According to DFT-r2SCAN, HfZrNb2Si8 (space group Imm2) (remark: doubtful: it includes the strain energy of another functional's geometry) has a formation energy from the elements of -0.48 eV/atom. According to DFT (LDA), Sr2TiSnO6 (space group I4/m) has a formation energy from the elements of -3.25 eV/atom. According to DFT-PBE, Au₄BiPb (space group F4̄3m, cubic) has a formation energy from the elements of -0.07 eV/atom. At the MACE-MPA-0 (machine-learned potential) level, AuI₄In (space group P3̄m1, trigonal) (remark: doubtful: it includes the strain energy of another functional's geometry) shows a formation energy from the elements of -0.33 eV/atom. According to DFT-r2SCAN, Al₁₂As₃BiP₆Sb₂ (space group P1, triclinic) (remark: doubtful: it includes the strain energy of another functional's geometry) has a formation energy from the elements of -0.50 eV/atom. At the revTPSS level, BaCu₂La₂O₆ (space group I4/mmm, tetragonal) (remark: doubtful: it includes the strain energy of another functional's geometry) shows a formation energy from the elements of -2.24 eV/atom. At the DFT-PBE level, CuPt-ordered AsIn₂Sb shows a formation energy from the elements of -0.16 eV/atom. At the SevenNet-0 (machine-learned potential) level, NbO₆SnSr₂ (space group I4/m, tetragonal) shows a formation energy from the elements of -2.50 eV/atom.